DFT results

## La2MgZn (P4/mmm, no. 123)
PBEsol results
remark: doubtful: it includes the strain energy of another functional's geometry
energy of mixing from LaZn and LaMg in the Pm-3m structure: 30.87 meV/atom